Simulation summary

At the transition-state theory on HSE06-D3(BJ)//r2SCAN+rVV10 level, the reaction O-H* + Hf(NMe2)4 → O-Hf(NMe2)3* + HNMe2 (Hf(NMe2)4 = tetrakis(dimethylamido)hafnium) at a full inhibitor layer of ethanethiol (bound by EtSH + OH* → C2H5S* + H2O; 3.3 per nm²), less one molecule per cell, on a-HfO₂ with an OH site density of 6.7 sites/nm² (surface cell area 1.19 nm², p = 10 Pa) (remark: not checked against measurements; an unconfirmed saddle; one patch of a glass that a learned potential made; the separated products may be too high; with estimated vibrations) shows a log10 of the site-normalised net rate (s⁻¹) at 150 °C, parallel reactions not considered of 4.1, a log10 of the site-normalised net rate (s⁻¹) at 250 °C, parallel reactions not considered of 4.1 and a log10 of the site-normalised net rate (s⁻¹) at 350 °C, parallel reactions not considered of 4.0. According to transition-state theory on optB88-vdW//r2SCAN+rVV10, the reaction Mo(PhEt)2 → Mo(PhEt)* + PhEt (Mo(PhEt)2 = bis(ethylbenzene)molybdenum) on amorphous Si₃N₄ with 4.3×10¹⁴ cm⁻² NH₂ and 4.3×10¹⁴ cm⁻² NH (surface cell area 1.16 nm², p = 10 Pa) (remark: r2SCAN+rVV10 missed its lab check on sticking probabilities; a lower path may exist; a structure isn't fully relaxed; an upper limit; crowded by its periodic images; from a constrained structure, not a true saddle; its edge-sharing tetrahedra may be unusually reactive; one patch of a glass that a learned potential made; the slab has a lower form; with estimated vibrations) has a log10 of the site-normalised net rate (s⁻¹) at 150 °C, parallel reactions not considered of -10.7, a log10 of the site-normalised net rate (s⁻¹) at 250 °C, parallel reactions not considered of -9.1, a log10 of the site-normalised net rate (s⁻¹) at 350 °C, parallel reactions not considered of -8.1 and a log10 of the site-normalised net rate (s⁻¹) at 450 °C, parallel reactions not considered of -7.3. At the transition-state theory on rev-vdW-DF2//r2SCAN+rVV10 level, the reaction Hthd → thd* + H* (by O-H scission, opening one of the surface's Si-O bonds; Hthd = 2,2,6,6-tetramethyl-3,5-heptanedione (enol)) on a-SiO₂ with an OH site density of 4.1 sites/nm² (surface cell area 1.45 nm², p = 10 Pa) (remark: this method missed its lab check on sticking probabilities; one patch of a glass that a learned potential made; the product can fall back, so it assumes a further step that takes 1 s; the slab has a lower form; with estimated vibrations) shows a log10 of the site-normalised net rate (s⁻¹) at 150 °C, parallel reactions not considered of -11.0, a log10 of the site-normalised net rate (s⁻¹) at 250 °C, parallel reactions not considered of -11.9, a log10 of the site-normalised net rate (s⁻¹) at 350 °C, parallel reactions not considered of -12.5 and a log10 of the site-normalised net rate (s⁻¹) at 450 °C, parallel reactions not considered of -12.9. At the transition-state theory on optB88-vdW//r2SCAN+rVV10 level, the reaction HfI4 → HfI3* + I* at a full inhibitor layer of ethanol (bound by EtOH → C2H5O* + ½ H2; 5.7 per nm²) on clean (0001) surface of ruthenium (surface cell area 1.57 nm², p = 10 Pa) (remark: not checked against measurements; a product has no bond to the surface, and might desorb; from a constrained structure, not a true saddle; includes a rearrangement of the surface; other bonds change too; the inhibitors move aside, over an unknown barrier; the top may be a constrained point on the way into the layer; with estimated vibrations) shows a log10 of the site-normalised net rate (s⁻¹) at 150 °C, parallel reactions not considered of -8.5, a log10 of the site-normalised net rate (s⁻¹) at 250 °C, parallel reactions not considered of -7.0 and a log10 of the site-normalised net rate (s⁻¹) at 350 °C, parallel reactions not considered of -6.0. According to transition-state theory on r2SCAN+rVV10, the reaction Hf(NMe2)4 → Hf(NMe2)3* + NMe2* (Hf(NMe2)4 = tetrakis(dimethylamido)hafnium) at a full inhibitor layer of chlorotrimethylsilane (bound by SiMe3Cl → SiC3H9* + Cl*; 2.0 per nm²) on bare W(110) (1.48 nm² cell, gas at 10 Pa) (remark: not checked against measurements; a product has no bond to the surface, and might desorb; from a constrained structure, not a true saddle; the inhibitors move aside, over an unknown barrier; the product can fall back, so it assumes a further step that takes 1 s; with estimated vibrations) has a log10 of the site-normalised net rate (s⁻¹) at 150 °C, parallel reactions not considered of -6.1, a log10 of the site-normalised net rate (s⁻¹) at 250 °C, parallel reactions not considered of -8.6 and a log10 of the site-normalised net rate (s⁻¹) at 350 °C, parallel reactions not considered of -10.3. According to transition-state theory on r2SCAN+rVV10, the reaction Hf(NMe2)4 → Hf(NMe2)3* + NMe2* (Hf(NMe2)4 = tetrakis(dimethylamido)hafnium) at a full inhibitor layer of ethanol (bound by EtOH + OH* → C2H5O* + H2O; 5.6 per nm²) on Cu₂O(100) slab with 5.6 bridge-bonded OH per nm² (native Cu oxide model) (surface cell area 1.43 nm², p = 10 Pa) (remark: not checked against measurements; a surface atom is drawn up, over an unknown barrier; from a constrained structure, not a true saddle; the final products' energy is unknown; with estimated vibrations) has a log10 of the site-normalised net rate (s⁻¹) at 150 °C, parallel reactions not considered of -48.3, a log10 of the site-normalised net rate (s⁻¹) at 250 °C, parallel reactions not considered of -40.1 and a log10 of the site-normalised net rate (s⁻¹) at 350 °C, parallel reactions not considered of -34.5. According to transition-state theory on optB88-vdW//r2SCAN+rVV10, the reaction [C6H5N]H* + TaCl5 → [C6H5N]TaCl4* + HCl at a full inhibitor layer of aniline (bound by aniline → C6H6N* + ½ H2; 2.6 per nm²) on bare Mo(110) (1.54 nm² cell, gas at 10 Pa) (remark: not checked against measurements; with estimated vibrations) has a log10 of the site-normalised net rate (s⁻¹) at 250 °C, parallel reactions not considered of -1.8, a log10 of the site-normalised net rate (s⁻¹) at 400 °C, parallel reactions not considered of -1.5 and a log10 of the site-normalised net rate (s⁻¹) at 550 °C, parallel reactions not considered of -1.3. According to transition-state theory on rev-vdW-DF2//r2SCAN+rVV10, the reaction MoF6 → MoF5* + F* on clean (100) surface of copper (surface cell area 1.01 nm², p = 10 Pa) (remark: this method missed its lab check on sticking probabilities; the product can fall back, so it assumes a further step that takes 1 s) has a log10 of the site-normalised net rate (s⁻¹) at 150 °C, parallel reactions not considered of -9.0, a log10 of the site-normalised net rate (s⁻¹) at 250 °C, parallel reactions not considered of -8.2, a log10 of the site-normalised net rate (s⁻¹) at 350 °C, parallel reactions not considered of -8.6 and a log10 of the site-normalised net rate (s⁻¹) at 450 °C, parallel reactions not considered of -8.9. According to transition-state theory on HSE06-D3(BJ)//r2SCAN+rVV10, the reaction [C6H6N]* + MoCl5 → Cl* + [C6H6N]MoCl4 at a full inhibitor layer of aniline (bound by aniline + OH* → C6H6N* + H2O; 4.5 per nm²) on a-Al₂O₃ with an OH site density of 7.2 sites/nm² (surface cell area 1.11 nm², p = 10 Pa) (remark: not checked against measurements; a higher saddle may lie on the way; from a constrained structure, not a true saddle; its electronic state is in doubt; one patch of a glass that a learned potential made; the constraint may raise the top; the slab has a lower form; with estimated vibrations) has a log10 of the site-normalised net rate (s⁻¹) at 250 °C, parallel reactions not considered of -19.7, a log10 of the site-normalised net rate (s⁻¹) at 400 °C, parallel reactions not considered of -15.9 and a log10 of the site-normalised net rate (s⁻¹) at 550 °C, parallel reactions not considered of -13.4. According to transition-state theory on r2SCAN+rVV10, the reaction NH2* + butanal → N=C4H8* + H2O on AlN(0001) with 0.75 ML NH₂ + 0.25 ML NH₃ on the surface Al atoms (surface cell area 1.00 nm², p = 10 Pa) (remark: this method missed its lab check on sticking probabilities; a higher saddle may lie on the way; a lower path may exist; a lower, reacted state exists; other bonds change too; the polar slab has an unscreened field; with estimated vibrations) has a log10 of the site-normalised net rate (s⁻¹) at 150 °C, parallel reactions not considered of -20.2, a log10 of the site-normalised net rate (s⁻¹) at 250 °C, parallel reactions not considered of -16.6, a log10 of the site-normalised net rate (s⁻¹) at 350 °C, parallel reactions not considered of -14.2 and a log10 of the site-normalised net rate (s⁻¹) at 450 °C, parallel reactions not considered of -12.4.